Simulation summary

- Cr2O24P6SbTi3 in P1, no. 1: r²SCAN+U elastic constant (C45) -4.0 GPa, elastic constant (C46) -2.4 GPa, elastic constant (C56) -3.3 GPa